First-principles data

crystal & system & method & remark & result \\
\hline
β-Si$_3$N$_4$(0001) surface with 6.0 NH$_2$ groups and 6.0 NH groups per nm² & etch step (*N)2(*NH)SiF + HF(g) + H2O(g) → (*N)2SiF2···*NH2 + H2O(g) (HF adding across the Si-N back bond (to *NH), with H2O as the proton's relay; biaxially strained by -2%), 1.44 nm² cell & HSE06-D3(BJ)//r2SCAN+rVV10 with a CCSD(T) cluster correction & r2SCAN+rVV10 missed its lab check on barriers; other bonds change too & activation energy E$_a$ with respect to the adsorbed reactant state 1.54 eV; transition-state energy relative to the separated reactants 0.34 eV; ΔE‡_rev (from an intermediate) 0.89 eV; effective activation energy E$_a$,eff (largest rise from any state to any subsequent state, desorption included) 1.59 eV \\
bare ZnS(110) (zinc-blende phase) & etch step *Zn + *SH + HCl(g) → *Zn-Cl + H2S(g) (HCl turning SH into H2S; once the site has reacted with 1 HCl), 1.22 nm² cell & RPBE//r2SCAN+rVV10 & not checked against measurements; a barrierless path may exist & energy barrier from the adsorbed state 0.86 eV; transition-state energy relative to the separated reactants 0.71 eV \\
GaN(11$\bar{2}$0) (clean surface) & reaction B(C2H5)3(g) → B(C2H5)2* + C2H5* (dissociative adsorption; B(C2H5)2 goes to the N atom and C2H5 to the Ga atom) at two bonded surface atoms (bare Ga and bare N), 1.14 nm² cell & HSE06-D3(BJ)//r2SCAN+rVV10 & r2SCAN+rVV10 missed its lab check on barriers & reaction barrier with respect to the adsorbed initial state 0.44 eV; transition-state energy relative to the separated reactants -1.54 eV; E$_a$ (reverse) 1.08 eV; overall barrier E$_b$ (biggest climb from any state to a downstream state in the energy diagram) 0.44 eV \\
Ge(110):H (1 H per top Ge) & etch step (*Ge)(*GeH)2Ge• + CHF3(g) → (*Ge)(*GeH)2GeF + CHF2(g) (the dangling bond taking F from CHF3), 1.36 nm² cell & r2SCAN+rVV10 & this method missed its lab check on barriers; semilocal DFT tends to lower or remove radicals' barriers & activation energy E$_a$ with respect to the adsorbed reactant state 1.38 eV; transition-state energy relative to the separated reactants 1.20 eV; backward activation energy E$_a$,b (adsorbed products as reference) 0.78 eV; effective activation energy E$_a$,eff (largest rise from any state to any subsequent state, desorption included) 1.38 eV \\
α-cristobalite SiO$_2$(101) with a surface NH$_2$ density of 4.9 nm⁻² & etch step (*O)3SiF + HF(g) → (*O)2SiF2 + *OH (HF breaking the Si-O back bond), 1.63 nm² cell & RPBE//r2SCAN+rVV10 & r2SCAN+rVV10 missed its lab check on barriers; the surface is metastable, as it has a lower form & activation energy E$_a$ with respect to the adsorbed reactant state 1.59 eV; transition-state energy relative to the separated reactants 1.16 eV; E$_a$ (reverse) 0.65 eV \\
W(110) whose terrace holds 0.9 Cl atoms per nm² & etch step *WO + *Cl → WOCl(g) (the W is an adatom, and takes Cl from the terrace), 1.13 nm² cell & RPBE//r2SCAN+rVV10 & not checked against measurements; a higher saddle may lie on the way; the saddle may be that of another motion & E$_{act}$ 0.14 eV; transition-state energy relative to the adsorbed products 0.84 eV \\
fluorinated α-Al$_2$O$_3$(0001) with 10.2×10¹⁴ F/cm² & ligand transfer F* + B(CH3)3 → CH3* + BF(CH3)2, which hands CH3 to a top Al atom (originally bonded to 2 O and 2 F), 1.37 nm² cell & ωB97M-V//r2SCAN+rVV10 & r2SCAN+rVV10 missed its lab check on barriers; the starting site has a lower form & energy barrier from the adsorbed state 0.39 eV; transition-state energy relative to the separated reactants -0.01 eV; transition-state energy relative to the adsorbed products 0.25 eV \\
clean Ge(001)-2×1 & reaction Si2H6(g) → Si2H5* + H* (dissociative adsorption; Si2H5 goes to the P atom and H to the Ge atom) at the two atoms of one dimer (bare Ge and bare P), 2.56 nm² cell & rev-vdW-DF2//r2SCAN+rVV10 & r2SCAN+rVV10 missed its lab check on barriers & energy barrier measured from the adsorbed state 0.43 eV; transition-state energy relative to the separated reactants 0.00 eV; energy barrier of the reverse step 1.28 eV; max(E$_j$ − E$_i$) over all states i and later states j of the reaction path 0.43 eV \\